{"formula": "decomposition of surface-bound CFO to surface-bound CF and oxygen adatom on Mo(110)", "xc": "RPBE//rev-vdW-DF2", "remark": "not checked against measurements", "reaction energy (each species adsorbed separately) [eV]": -1.55}
{"formula": "bare Cu(111)", "case": "tetrakis(tert-butoxo)hafnium adsorbed on a full inhibitor layer of ethanol (bound by EtOH → C2H5O* + ½ H2; 4.7 per nm²), 1.48 nm² cell", "xc": "rev-vdW-DF2//r2SCAN+rVV10", "remark": "not checked against measurements; the inhibitors move aside, over an unknown barrier", "molecular adsorption energy (negative if bound) [eV]": -0.73}
{"formula": "atomic nitrogen on chlorine-terminated germanium (100) (2×1) with one chlorine per dimer atom", "case": "coverage 0.78 per nm²", "xc": "ωB97M-V//r2SCAN+rVV10", "remark": "not checked against measurements; distant slab atoms move, so it may depend on the cell's size; a bond of the surface opens", "adsorption energy (negative if bound) [eV]": -3.38, "adsorption energy (against half a free N2 molecule) [eV]": 1.63}
{"formula": "dissociative electron attachment to gas-phase MnF4 yielding MnF3⁻ + F", "xc": "CCSD(T)//ωB97X-D3(BJ)", "remark": "not checked against measurements; a large triples correction", "thermochemical threshold energy at 0 K [eV]": -1.28}
{"formula": "the gas-phase reaction Hdmap → CH3CHCHN(CH3)CH3 + H2O", "case": "Hdmap: 1-dimethylamino-2-propanol", "xc": "ωB97M-V//PBE0-D3(BJ)", "remark": "not checked against measurements", "reaction enthalpy at 298 K [kJ/mol]": 41.7}
{"formula": "InGaZnO4", "sg": "P2/m", "case": "S on O's site, with its cations ordered, on the O site with 1 Ga + 3 In neighbours at a mean 2.15 Å, net spin 1 μB at charge +1 and 0 μB at charge 0, in a metastable form at charge +1", "xc": "HISS + one-dimensional multiphonon theory with HSE06 coupling", "remark": "one charge is never the lowest (negative U); near or past the s-wave limit, so it only shows fast capture; such values missed their lab check badly, and real capture can be far faster", "direct multiphonon capture cross-section at 300 K (hole capture at charge 0) [cm²]": 2.2e-14}
{"formula": "clean (0001) surface of ruthenium", "case": "reaction HfCp(NMe2)3 → C11H22HfN3* + H* (by C-H scission; HfCp(NMe2)3 = (cyclopentadienyl)tris(dimethylamido)hafnium) at a full inhibitor layer of benzaldehyde (bound by benzaldehyde → C7H5O* + ½ H2; 2.5 per nm²), 1.57 nm² cell, gas at 10 Pa", "xc": "transition-state theory on rev-vdW-DF2//r2SCAN+rVV10", "remark": "not checked against measurements; with estimated vibrations", "Arrhenius activation energy of the reaction from the adsorbed state (250 °C) [eV]": 1.05, "log10 of the rate constant of the reaction from the adsorbed state in s⁻¹ (250 °C)": -1.7, "log10 of the reaction probability per collision (250 °C)": -13.7}
{"formula": "[Co(C5H7O2)(H2O)4]⁺ dissolved in water", "case": "octahedral, quartet, ligand bound by 2 carbonyl O; ligand, in any protonation state: acetylacetonate", "xc": "B3LYP-D4/C-PCM with no outer waters", "bond length from Co to the ligand's carbonyl O [Å]": 2.020, "shortest bond length from Co to water [Å]": 2.151, "longest bond length from Co to water [Å]": 2.185}
{"formula": "a stack of amorphous Al2O3 between Mo(110) electrodes", "case": "interface 2", "xc": "DFT (PBEsol)", "remark": "one small model of the interface; the same calculation in HSE06 failed its lab check on electron barriers", "hole barrier from the Fermi level to the oxide's VBM [eV]": 2.63}
{"formula": "ionizing electron–W(C6H6)(CO)3 collision producing W(C6H6)(CO)2 + CO⁺ + 2e in the gas phase", "xc": "ωB97M-V//ωB97X-D3(BJ)", "remark": "not checked against measurements", "thermochemical threshold energy at 0 K [eV]": 16.69}
{"formula": "one Ta atom on a free-standing 1H-WS2 monolayer with an S tetravacancy, two adjacent sites vacant in both the top and bottom faces", "case": "where it lands, in a periodic sheet of 77 atoms", "xc": "HSE06+rVV10 on r2SCAN+rVV10 geometries", "highest filled level relative to the vacuum (on the atom's side) [eV]": -5.18, "lowest empty level relative to the vacuum (on the atom's side) [eV]": -4.38}
{"formula": "β-Ga2O3", "sg": "#12", "case": "substitutional chromium impurity at the gallium site, octahedral Ga site, neutral, 3 unpaired electrons, 1e20 defects/cm³, averaged over directions", "xc": "HSE06 (partly with r2SCAN force constants) + T-matrix and Boltzmann transport", "remark": "the same calculation in r2SCAN missed its lab check; leaves out scattering by the defect's spin or reorientation; probably a little high, from the phonon mesh", "reduction of the lattice thermal conductivity at 300 K [%]": 2.3, "added thermal resistivity at 300 K [m K/kW]": 1.5}
{"formula": "low-cristobalite SiO2 (101) facet terminated by single silanols at 4.9/nm²", "case": "O atom (in C8H19N2OW; bonded to H and W; accepting an H bond from O, donating an H bond to O) of the adsorbed product of the step O-W(NtBu)2(NMe2)* + H2O → O-W(NtBu)2(OH)* + HNMe2 (earlier: W(NtBu)2(NMe2)2 binds at O-H and loses NMe2 as HNMe2), coverage 0.61 per nm²", "xc": "HSE06 ΔSCF on r2SCAN+rVV10 geometries", "remark": "its lab check passed, but had no case like this; the product may have lower forms", "core-level O 1s binding energy (from the vacuum level of the adsorbate-free surface, calibrated to one measured line) [eV]": 537.59, "core-level O 1s binding-energy shift (relative to the substrate's own line) [eV]": -0.36}
{"formula": "Hf(OiPr)4 adsorbed on TiN(111), with a full layer of O in the places of the next N", "case": "coverage 0.68 per nm², intact", "xc": "r2SCAN+rVV10", "remark": "an idealized termination; at best metastable, as a reacted form is lower in r2SCAN+rVV10; a bond of the surface opens", "net Bader charge on the adsorbate [e]": 0.25, "work function change on adsorption [eV]": -1.55}
{"formula": "Cl in place of one Ti atom 4.2 Å below the Al-terminated γ-TiAl(110) surface", "case": "indices of the four-atom cell", "xc": "BEEF-vdW on rescaled rev-vdW-DF2 geometries", "remark": "the same calculation in rev-vdW-DF2 missed its lab check on pure metals", "substitution energy (Cl taken from gaseous HCl minus ½ H2, Ti returned to solid Ti) [eV]": 2.45}
{"formula": "H2S on the bare platinum (111) surface", "case": "coverage 0.94 per nm², intact", "xc": "rev-vdW-DF2", "remark": "the same calculation in r2SCAN+rVV10 missed its lab check", "adsorption energy (negative if bound) [eV]": -1.06}